Computed values

## manganese tetrathiomolybdate (MnMoS4) in P-6m2
r2SCAN+rVV10 results
Mn 3d PDOS per atom integrated over occupied states: 5.4
occupied Mn 3d band centre relative to the VBM: -3.24 eV
Mo 4d PDOS per atom integrated over occupied states: 5.1
occupied Mo 4d band centre relative to the VBM: -3.63 eV
S 3p PDOS per atom integrated over occupied states: 4.4
occupied S 3p band centre relative to the VBM: -3.79 eV

## VW5Cr4 intermetallic in P4/mmm
r2SCAN results
V 3d PDOS per atom integrated over occupied states: 3.9
occupied V 3d band centre relative to EF: -1.98 eV
W 5d PDOS per atom integrated over occupied states: 4.9
occupied W 5d band centre relative to EF: -2.97 eV
Cr 3d PDOS per atom integrated over occupied states: 5.2
occupied Cr 3d band centre relative to EF: -2.30 eV